Nb4GaC2 (No. 63), single silver impurity atom by r²SCAN => ΔH_sol(Ag) 1.37 eV, solution enthalpy ΔH_sol of Ag at the solid solubility limit 1.37 eV, misfit volume of Ag 4.0 Å³